Simulation summary

BaAs in P-62m; DFT (r2SCAN); bulk modulus K 36 GPa
In₃Se in R3̄m; r2SCAN+rVV10; bulk modulus K 42 GPa
YAu₂Si₂ in I4/mmm; DFT (PBEsol); bulk modulus K 131 GPa
Co₄Ni₇Cu in P3̄m1; DFT (r2SCAN); bulk modulus K 217 GPa
CuHg₂AlS₄ in I4̄2m; DFT (r2SCAN); bulk modulus K 70 GPa
Sr₂BeSi₂O₇ in P4̄2₁m; DFT (r2SCAN); bulk modulus K 113 GPa
Zr2Fe2Ni5 in C2/m; DFT (r2SCAN); bulk modulus K 176 GPa
Ca5Mo2N7 in P-1; DFT (r2SCAN); bulk modulus K 85 GPa
Ti₂CrB₂ in P4/mbm; DFT (r2SCAN); bulk modulus K 209 GPa
Sr3In2P4 in Pnnm; r2SCAN+rVV10; bulk modulus K 49 GPa
MnCr₂Se₄ in C2/m; DFT (r2SCAN); bulk modulus K 62 GPa
Cu₂MgGeSe₄ in Pmn2₁; DFT (r2SCAN); bulk modulus K 62 GPa
Tm₂Te₃ in Fddd; r2SCAN+rVV10; bulk modulus K 39 GPa
Hg₂CdTe₃ in Cc; DFT (r2SCAN); bulk modulus K 40 GPa
chalcopyrite AgGaSe₂; DFT (r2SCAN); bulk modulus K 58 GPa; vs measured: bulk modulus 54.8 GPa (chalcopyrite)
SrRh₂Al₁₀ in Cmcm; DFT (r2SCAN); bulk modulus K 110 GPa
Tl₂Cr₃Te₆ in C2/m; DFT (r2SCAN); bulk modulus K 32 GPa
Ca₂Cu₂Ga in Immm; DFT (r2SCAN); bulk modulus K 55 GPa
Ag₂FeSiSe₄ in Pmn2₁; DFT (r2SCAN); bulk modulus K 54 GPa
CsY3Cu2Te6 in C2/m; DFT (r2SCAN); bulk modulus K 31 GPa
YBiV₂O₈ in I4̄m2; DFT (r2SCAN); bulk modulus K 131 GPa
Li2MgGeTe4 in I-4; r2SCAN+rVV10; bulk modulus K 28 GPa
HfFeAl₅ in P4/mmm; DFT (r2SCAN); bulk modulus K 111 GPa
NbWB₃ in Cmcm; DFT (r2SCAN); bulk modulus K 323 GPa
Rh2Si in Pnma; DFT (r2SCAN); bulk modulus K 242 GPa
Sc₃AsTe₃ in Pm3̄m; r2SCAN+rVV10; bulk modulus K 68 GPa
BaZn(BO3)F in P-6; r2SCAN+rVV10; bulk modulus K 97 GPa
Ba₃GaN₃ in P6₃/m; DFT (r2SCAN); bulk modulus K 45 GPa
ThRhSi₃ in I4mm; DFT (r2SCAN); bulk modulus K 139 GPa
Pb₁₅TiO₁₇ in I4mm; DFT (r2SCAN); bulk modulus K 29 GPa
Pb2Bi2Te5 in P-3m1; r2SCAN+rVV10; bulk modulus K 29 GPa
ScSiH in Cmcm; DFT (r2SCAN); bulk modulus K 100 GPa